We ran RPBE on r2SCAN geometries on Bi solute in cubic HfN (Fm$\bar{3}$m, #225) (rich limits from the elemental reference phases or the onset of spontaneous vacancy formation, neglecting secondary compound phases) (remark: the same calculation in r2SCAN missed its lab check) and found that its equilibrium activation energy of diffusion by Hf vacancies, from its most stable site (Hf-rich) is 4.62 eV, its equilibrium activation energy of diffusion by N vacancies, from its most stable site (Hf-rich) is 4.27 eV, its equilibrium activation energy of diffusion by Hf vacancies, from its most stable site (N-rich) is 3.86 eV and its equilibrium activation energy of diffusion by N vacancies, from its most stable site (N-rich) is 6.57 eV.
We ran r²SCAN on Pd solute in cubic HfC (Fm$\bar{3}$m, #225) (rich limits from the elemental reference phases or the onset of spontaneous vacancy formation, neglecting secondary compound phases) (remark: this method missed its lab check; this route is in doubt) and found that its equilibrium activation energy of diffusion by Hf vacancies, from its most stable site (Hf-rich) is 14.09 eV and its equilibrium activation energy of diffusion by Hf vacancies, from its most stable site (C-rich) is 10.51 eV.